First-principles data

With DFT-r2SCAN, we obtain for TiMn3Ga2C2 [P3m1, No. 156] a free-carrier plasma frequency of 2.45 eV, a root-mean-square Fermi velocity of 2.84 ×10⁵ m/s, a ρλ of 25.4 ×10⁻¹⁶ Ω m², a minimum plasma energy ħω_p of 1.45 eV, a largest principal plasma frequency of 2.82 eV and a resistivity × MFP along the best axis of 20.2 ×10⁻¹⁶ Ω m².

With DFT-r2SCAN, we obtain for Ca2La2Rh3 [R-3m, No. 166] a free-carrier plasma frequency of 3.30 eV, a root-mean-square Fermi velocity of 4.76 ×10⁵ m/s, a ρλ of 22.7 ×10⁻¹⁶ Ω m², a minimum plasma energy ħω_p of 1.88 eV, a largest principal plasma frequency of 3.81 eV and a resistivity × MFP along the best axis of 17.4 ×10⁻¹⁶ Ω m².